Simulation summary

Crystal & Symmetry & Case & Method & Remark & Result \\
\hline
Hf4ZrC2N3 & C2/m & (110) surface, 9.1 Å film & r2SCAN+rVV10+SOC & - & D(E) averaged from about 0.2 eV below to about 0.2 eV above E_F 0.320 states/eV per atom \\
monoclinic Sc4Al3N7 & Cm, No. 8 & neutral vacant N site (site 5 of 7), 42-atom simulation cell, with respect to the elemental phases & PET-OMat-S (machine-learned potential) & - & ΔE_f 3.8 eV \\
orthorhombic Cd2ZnO3 & Imm2, No. 44 & Cd-site Ga, 1 out of 10 & SevenNet-l3i5 (machine-learned potential) & - & substitution energy E_sub -2.1 eV \\
tetragonal Fr2AsOF5 & I4mm, No. 107 & - & TASK & - & m_e* 1.22 m₀ \\
tetragonal TaPd9Sb2 & P4/mmm, No. 123 & Pd-site Zn (site 1 of 4), 5.56% Zn-doped & HSE06 & - & D(E) averaged from about 0.4 eV below to about 0.4 eV above E_F 0.376 states/eV per atom \\
monoclinic Mg2Ni3O8 & C2/m, No. 12 & O-site N (next to 1 Mg and 2 Ni), 1 out of 16 & SCAN+rVV10 & - & total spin moment per cell 1 μB; highest spin magnetic moment among all atomic sites 0.721 μB \\
SnSiGe2 & Imm2 & (010) surface, 13.6 Å film, hydrogen-capped & r2SCAN+rVV10 & - & E_vac − E_CBM 4.2 eV \\
Mg2YAs2 & - & (11-20) film, about 11 Å thick (on the ordered crystal's own axes) & BLYP & - & D(E) averaged from about 0.2 eV below to about 0.2 eV above E_F 0.433 states/eV per atom \\
trigonal ordered Mg0.5Zn0.5S0.625Se0.375 & P3m1, No. 156 & Zn-site Cu (site 4 of 4), 1 out of 12 & r²SCAN & - & lattice parameter a 3.964 Å; length of lattice vector c 26.12 Å; avg. dopant–NN distance (4 neighbors) 2.374 Å; ΔV_atom/V_atom -0.449 % \\
tetragonal Ba2CuN2 & I4/mmm, No. 139 & Ba-site Sr, 1 out of 10 & r²SCAN & - & lattice parameter a 4.029 Å; length of lattice vector c 12.96 Å; avg. dopant–NN distance (5 neighbors) 2.742 Å; ΔV_atom/V_atom -1.498 % \\
orthorhombic TaNi2Cu & Pmmn, No. 59 & - & PBEsol & - & D(E) averaged from about 0.4 eV below to about 0.4 eV above E_F 0.568 states/eV per atom \\
Mg3Zn3S5Se & Cm & neutral Zn-on-Mg antisite (next to 4 S), 36-atom cell, from the pure elements & HSE06 & - & ΔE_f 1.2 eV \\
monoclinic ordered GaP0.375As0.5Sb0.125 & Pm, No. 6 & neutral vacant Ga site (site 3 of 8), 32-atom simulation cell, with respect to the elemental phases & PET-OMat-S+D3(BJ) (machine-learned potential) & - & ΔE_f 2.6 eV \\
monoclinic IrSi (iridium monosilicide) & P21/c, No. 14 & (0 1 0) face, 6.8 Å thick film & SevenNet-l3i5 (machine-learned potential) & - & surface energy σ 1.4 J/m² \\
orthorhombic ordered PbSe0.125S0.625Te0.25 & Fmm2, No. 42 & - & EV93 & doubtful & m_e* 0.48 m₀ \\
hP16-WB3 & P63/mmc & neutral W vacancy (site 2 of 2), 48-atom cell & HSE03 & - & D(E) averaged from about 0.4 eV below to about 0.4 eV above E_F 0.110 states/eV per atom \\
tetragonal NbAu2Ag (1 1 0) surface & P4/mmm, No. 123 & 6.1 Å thick film & rMS-RPBEl & - & vacuum work function 4.4 eV \\
RuIrO4 & I41md & (110) surface, 8.9 Å film & HSE06 & - & calculated band gap E_g 0.0 eV \\
orthorhombic Au5Cu & Cmmm, No. 65 & - & r2SCAN+D3(BJ)-ATM & - & formation enthalpy 0.0 eV per atom \\
rhombohedral K2MgC2O6 & R-3m, No. 166 & Mg-site Ag, 1 out of 4 & WC & doubtful: the moment doesn't fit the electron count, so bands are partly filled on this k-mesh & calculated largest eigenvalue gap in the neighborhood of the Fermi level 3.914 eV; calculated E_LUMO − E_HOMO 0.000 eV \\
orthorhombic ordered Sr0.75Ca0.25O & Cmmm, No. 65 & O-site P (next to 2 Ca and 4 Sr), 1 out of 16 & r2SCAN+rVV10 & - & substitution energy E_sub 6.5 eV \\
Sc2Si3 & Fdd2 & - & SevenNet-0 (machine-learned potential) & - & volume per atom 17 A^3/atom \\
Cu3Au-type MnNi3 & - & - & PBEsol+DMFT & - & largest long-lived d-shell local moment in the paramagnetic state 3.339 μB; highest instantaneous on-site magnetic moment of the d electrons 3.541 μB \\
trigonal Au3Ag2In4 & P3m1, No. 156 & - & PBEsol & - & K_0 84 GPa \\
BaSI & C2/m & (010) surface, 12.7 Å film & SOGGA & - & calculated band gap E_g 1.6 eV \\
orthorhombic HfCo6Ga5 & Cmmm, No. 65 & - & HSE06 & doubtful: it includes the strain energy of another functional's geometry & formation enthalpy -0.2 eV per atom \\
Co4NiPtAl6 & C2/m & - & PBEsol & - & formation enthalpy -0.7 eV per atom \\
monoclinic Nb4Ru (1 1 0) surface & C2/m, No. 12 & 12.7 Å thick film & r2SCAN+SOC & - & D(E) averaged from about 0.2 eV below to about 0.2 eV above E_F 0.975 states/eV per atom \\
rhombohedral NiAgCu2 (11-20) surface & R-3m, No. 166 & 7.9 Å thick film & LDA & - & vacuum work function 4.3 eV \\
trigonal Cs2NaMnH6 & P-3m1, No. 164 & neutral vacant Cs site, supercell size: 30 atoms & vdW-DF-cx & - & total spin moment per cell 7 μB; highest spin magnetic moment among all atomic sites 2.392 μB \\
ilmenite zinc tin trioxide & - & Sn-site Cu, 1 out of 8 & HSE06 & doubtful: it includes the strain energy of another functional's geometry & substitution energy E_sub 6.2 eV \\
orthorhombic Si4C & Imm2, No. 44 & Si-site As (site 2 of 5), 1 out of 40 & GFN1-xTB (tight binding) & - & D(E) averaged from about 0.4 eV below to about 0.4 eV above E_F 0.118 states/eV per atom \\